c-BN, substitutional Mn on the B site (MnB), charge 0, spin 2, about D2d symmetry, nucleus: N with 4 B at 1.56 to 1.58 Å, 3.01 Å from the atom with the most spin, mean of 12 alike
functional: DD-PBE0 on HSE06 geometries
remark: the ground state is unsure
isotropic hyperfine parameter A_iso of ¹⁴N: 0.18 MHz
¹⁴N dipolar HFCC A_dip (A∥ = A_iso + 2A_dip): 0.21 MHz
CQ(¹⁴N): 0.26 MHz
spin density integrated over the atom's Voronoi cell: 0.004 electrons

wurtzite AlN [No. 186], substitutional S on the N site (SN), charge 0, spin 1/2, about Cs symmetry, nucleus: N with 4 Al at 1.88 to 1.89 Å, 1.89 Å from the atom with the most spin
functional: r2SCAN on HSE06 geometries
remark: in a test radical the isotropic part was over 25% off the all-electron value
isotropic hyperfine parameter A_iso of ¹⁴N: 25.8 MHz
¹⁴N dipolar HFCC A_dip (A∥ = A_iso + 2A_dip): 1.26 MHz

alpha-GaN, Fe–As defect pair (FeGa–AsN), charge +1, spin 2, about C3v symmetry, nucleus: N with 1 Fe at 1.91 Å and 3 Ga at 1.95 to 1.98 Å, 1.91 Å from the atom with the most spin, mean of 3 alike
functional: r2SCAN on HSE06 geometries
remark: may be spin-contaminated; in a test radical the isotropic part was over 25% off the all-electron value
isotropic hyperfine parameter A_iso of ¹⁴N: 5.16 MHz
¹⁴N dipolar HFCC A_dip (A∥ = A_iso + 2A_dip): 0.83 MHz